DFT results

* tetragonal Hf2Ge [I4/mcm]: HSE06 hybrid DFT (remark: doubtful: it includes the strain energy of another functional's geometry) ΔHf -0.74 eV per atom
* tetragonal BaSrYTaO6 [I-4]: mBJ calculated Eg 4.98 eV
* (100) tetragonal BaMg2AuSi surface [I4mm], film thickness 4.5 Å: rMS-RPBEl (remark: doubtful: it includes the strain energy of another functional's geometry) surface energy 0.77 J/m2
* GaSF, point defect V_S^{0} in a sheet, 48-atom supercell: DFT (PBEsol) calculated maximum bandgap in the neighbourhood of the Fermi energy 2.110 eV, calculated energy separation between the highest filled and lowest empty states 2.110 eV
* orthorhombic Sn2ZnO3 [Pmn21]: HSE06 hybrid DFT calculated Eg 1.94 eV
* tetragonal Ta2VO6 [P42/mnm], point defect Hf_V, 1-in-4 replacement: DFT (PBEsol) (remark: not the ground state; doubtful: the moment doesn't fit the electron count, so bands are partly filled on this k-mesh) total magnetic moment per cell 8.161 μ_B, largest atomic spin magnetic moment 1.802 μ_B
* TiV7O16 [P1]: HSE06 hybrid DFT (remark: doubtful: it includes the strain energy of another functional's geometry) E_mix (ref. TiO2 and VO2, both Pbca) 2.988 meV/atom
* tetragonal Ti3TaMn2 [P4/mmm]: MACE-MPA-0 (machine-learned potential) mean atomic volume 14.6 Å^3/atom
* (001) tetragonal TiTaSb surface [I4/mmm], film thickness 7.1 Å: BEEF-vdW (remark: doubtful: it includes the strain energy of another functional's geometry) surface energy 0.78 J/m2
* cubic K2TaSnO6 [Fm-3m], point defect Sn_i^{0}, 30-atom supercell: HSE06 hybrid DFT density of states N(E) averaged over approximately EF ± 0.4 eV 0.085 states/eV per atom
* rhombohedral Cu4C4N4Se3S [R3m]: PBEsol+U (remark: doubtful: it includes the strain energy of another functional's geometry) E_mix (ref. CuCNS and CuCNSe, both R3m) 1.225 meV/atom
* Ta2N [P-31m], Li substituting for Ta, 1 in 18: BEEF-vdW density of states N(E) averaged over approximately EF ± 0.4 eV 0.334 states/eV per atom
* monoclinic Mg2SnGe2O8 [C2/m]: MACE-MPA-0+D3(BJ) (machine-learned potential) mean atomic volume 11.1 Å^3/atom
* orthorhombic RhCu2Al4 [Cmmm], point defect V_Al^{0} (12-fold site), 42-atom supercell: r2SCAN meta-GGA density of states N(E) averaged over approximately EF ± 0.4 eV 0.248 states/eV per atom
* hexagonal YZr11 [P6/mmm], point defect Dy_Y, 1-in-4 replacement: DFT (PBEsol) density of states N(E) averaged over approximately EF ± 0.4 eV 1.353 states/eV per atom, spin polarization around the Fermi energy -6.74 %, total magnetic moment per cell 4.734 μ_B, largest atomic spin magnetic moment 4.791 μ_B
* chalcopyrite AgGaS2, point defect B_Ga, doped with 25% boron: r2SCAN meta-GGA calculated maximum bandgap in the neighbourhood of the Fermi energy 1.851 eV, calculated energy separation between the highest filled and lowest empty states 1.851 eV [experiment: undoped AgGaS2 (I-42d): band gap = 2.64 eV (300 K, direct, absorption)]
* Ge2Si5C [Cm], (010) surface, 5.5 Å film: HSE06 hybrid DFT (remark: doubtful: the cells may differ in a second way, such as a distortion that only some of them made, so their differences needn't come from the stated change) calculated Eg 0.48 eV
* (100) tetragonal Zr2PdH2 surface [I4/mmm], film thickness 4.7 Å: HSE06 hybrid DFT work function 4.02 eV
* monoclinic Au3Ag2In3 [C2/m]: MS-B86bl density of states N(E) averaged over approximately EF ± 0.4 eV 0.298 states/eV per atom
* CaPtAl [Pbcm], (010) surface, 15.1 Å film: r2SCAN meta-GGA surface energy 1.37 J/m2
* CuCoNiS4 [Imma], neutral Co-on-Ni antisite, 28-atom cell, from the pure elements: DFT-LDA (remark: doubtful: it includes the strain energy of another functional's geometry) energy of formation -0.39 eV
* HfV8W3 [P3m1], neutral Hf-on-V antisite (site 1 of 4), 36-atom cell: optB88-vdW density of states N(E) averaged over approximately EF ± 0.4 eV 0.784 states/eV per atom
* trigonal Zr3C2N [P-3m1]: MACE-MPA-0 (machine-learned potential) ΔHf -1.21 eV per atom
* Ba2Ca3Ag2 [C2/m], (110) surface, 8.4 Å film: HSE06 hybrid DFT density of states N(E) averaged over approximately EF ± 0.2 eV 0.826 states/eV per atom
* hexagonal CaHgO2 [P63/mmc]: r2SCAN+D3(BJ)-ATM calculated Eg 2.84 eV
* VPtSe4, sheet: HSE06 hybrid DFT calculated maximum bandgap in the neighbourhood of the Fermi energy 1.087 eV, calculated energy separation between the highest filled and lowest empty states 1.087 eV, largest atomic spin magnetic moment 1.288 μ_B
* trigonal MgCdZn4O6 [P3], point defect Li_Zn (site 1 of 2), 1-in-12 replacement: DFT (PBEsol) substitution energy E_sub 0.69 eV
* tetragonal Zr4Ti4CuAg3 [I4mm]: EAM (force field) (remark: doubtful: it relaxed to a cell whose proportions differ from the given one's by over 8%) GH 27.49 GPa, polycrystalline Young's modulus (Hill) 76.48 GPa, highest phonon frequency at q = 0 for the cell used in the calculation 268.0 cm^-1, Poisson's ratio (Voigt–Reuss–Hill average) 0.391, polycrystalline longitudinal sound velocity 4.701 km/s, transverse wave speed cT in a polycrystalline solid 1.989 km/s
* monoclinic PdNb2S6 [C2/m]: r2SCAN-L (remark: doubtful: it includes the strain energy of another functional's geometry) ΔHf -0.96 eV per atom
* monoclinic Ru2Ir3Co2 [C2/m]: r2SCAN meta-GGA magnetic moment per atom 0.58 μ_B/atom
* β-MoB2 [R-3m], Zn substituting for Mo, 1 in 8: PET-OMat-S (machine-learned potential) substitution energy E_sub 3.16 eV
* hexagonal Co12HfTiSi8 [P-6m2]: DFT (PBEsol) ΔHf -0.68 eV per atom